According to DFT (r2SCAN), cubic Co16C (Im-3m) has a net moment of 1.65 μB per atom. At the DFT (PBEsol) level, Cs4Cu2O3 (Imm2) shows a net moment of 0.00 μB per atom. At the r2SCANh level, hexagonal caesium tellurite (Cs2TeO3) (P63cm) shows a net moment of 0.00 μB per atom. At the DFT (r2SCAN) level, monoclinic silver vanadium oxide (Ag2V4O11) (Cm) shows a net moment of 0.00 μB per atom. At the DFT (PBEsol) level, orthorhombic dicalcium ferrite (Ca2Fe2O5) (Ima2) shows a net moment of 0.00 μB per atom. At the DFT (r2SCAN) level, Rb2ZnCo2Se4 (P42/nnm) shows a net moment of 0.00 μB per atom. At the DFT (r2SCAN) level, rhombohedral KAgPdBr6 (R3) shows a net moment of 0.00 μB per atom. Measurements on Mn3O4 (spinel) find a saturation moment per atom of 0.264 μB (4 K). At the r2SCAN+U level, Mn3O4 (Pbcm) shows a net moment of 0.00 μB per atom. According to DFT (r2SCAN), tetragonal Ce2AuN2Br (P4/nmm) has a net moment of 0.00 μB per atom. At the DFT (PBE) level, monoclinic Er2Ir6B (Cm) (remark: 4f moments left out) shows a net moment of 0.00 μB per atom. At the r2SCAN+rVV10 level, NaLiSnTe2 (P4/nmm) shows a net moment of 0.00 μB per atom. At the DFT (r2SCAN) level, orthorhombic Y2Pt3Si (Pmmn) shows a net moment of 0.00 μB per atom. According to r2SCAN+rVV10, trigonal silicon sesquitelluride (Si2Te3) (P-31m) has a net moment of 0.00 μB per atom. At the DFT (r2SCAN) level, Cu2O(AsO4) (C2/m) shows a net moment of 0.00 μB per atom. According to DFT (r2SCAN), tetragonal Ho3Hg (I-4) (remark: 4f moments left out; the magnetic order is undecided) has a net moment of 0.17 μB per atom. According to DFT (r2SCAN), triclinic TlCuF6 (P-1) has a net moment of 0.00 μB per atom. At the r2SCAN+rVV10 level, hexagonal Pt2SnTe2 (P63/mmc) shows a net moment of 0.00 μB per atom. At the r2SCAN+U level, orthorhombic nickel(II) chromate (NiCrO4) (Cmcm) shows a net moment of 0.00 μB per atom. At the DFT (PBE) level, wurtzite beryllium monoxide shows a net moment of 0.00 μB per atom. At the HSEsol level, LuCuS2 (P63mc) shows a net moment of 0.00 μB per atom. According to r2SCAN+rVV10, rhombohedral PbBi2HgTe5 (R3m) has a net moment of 0.00 μB per atom. At the DFT (r2SCAN) level, triclinic HgMo6S8 (P-1) shows a net moment of 0.00 μB per atom. At the DFT (r2SCAN) level, tetragonal technetium(VI) oxide (TcO3) (P4/nmm) shows a net moment of 0.00 μB per atom. According to r2SCAN+rVV10, monoclinic Ag2MgO4 (P2/m) has a net moment of 0.00 μB per atom.